First-principles data

We ran hybrid DFT (HSE06) on Ba2HFCl2 in P-4m2 (remark: without LO-TO splitting) and found that its highest zone-center phonon frequency is 832 cm⁻¹.

We ran DFT (r2SCAN) on Ta7Mo in Cmmm, orthorhombic ((010) in-plane biaxial strain of -1.6%) (remark: without LO-TO splitting) and found that its highest zone-center phonon frequency is 207 cm⁻¹.

When Mg3Y2Lu in P4/mmm is calculated with DFT (r2SCAN) (remark: without LO-TO splitting), the highest zone-center phonon frequency is 230 cm⁻¹.

We ran DFT (r2SCAN) on Si4GeC3 in P-43m, cubic ((001) in-plane biaxial strain of +1.6%) (remark: without LO-TO splitting) and found that its highest zone-center phonon frequency is 655 cm⁻¹.

When Pd2CuSn4 in R-3m, rhombohedral (under 1 GPa) is calculated with DFT (PBEsol) (remark: without LO-TO splitting), the highest zone-center phonon frequency is 228 cm⁻¹.

When CaHgSe2 in R-3m, rhombohedral is calculated with AM05 (remark: without LO-TO splitting), the highest zone-center phonon frequency is 188 cm⁻¹.

When V2Ni in Fmmm, orthorhombic is calculated with DFT (r2SCAN) (remark: without LO-TO splitting), the highest zone-center phonon frequency is 298 cm⁻¹.

We ran DFT (r2SCAN) on CdZn4STe4 in I-4, tetragonal (remark: without LO-TO splitting) and found that its highest zone-center phonon frequency is 277 cm⁻¹.